First-principles data

compound & space group & case & functional & result \\
\hline
PdCoOS & R3m, No. 160 & -2% biaxial strain in the (11-20) plane & LAK & volume per atom 13 Å3/atom \\
TiTaN2 & P3m1, No. 156 & +1.6% biaxial strain in the (0001) plane & rSCAN & density of states within about 0.2 eV of the Fermi energy 0.647 states/eV per atom; average Fermi velocity 2.969 10⁵ m/s \\
In4Se3S & P3m1, No. 156 & - & PBE+D3(BJ) & mh* (harmonic average over directions) 0.152 mₑ; GH 14.42 GPa; modulus of elasticity (Hill average) 36.81 GPa; elastic tensor component C11 64.40 GPa; elastic tensor component C12 21.55 GPa \\
Mg2Zn2SeTe3 & Fmm2, No. 42 & -1% uniaxial strain along [100] & LDA & strain energy per atom 0.486 meV atom⁻¹; longitudinal stress in uniaxial tension (+) or compression (−) -0.553 GPa \\